Calculated properties

We ran r2SCAN on a sheet of Tl2O (-1.5% biaxial strain in its plane) and found that its IP is 5.0 eV. When ordered Co2Si0.5Ge0.5 in P-6m2, #187 is calculated with r2SCAN, the average DOS within approximately ±0.2 eV of the Fermi level is 0.807 states/eV per atom.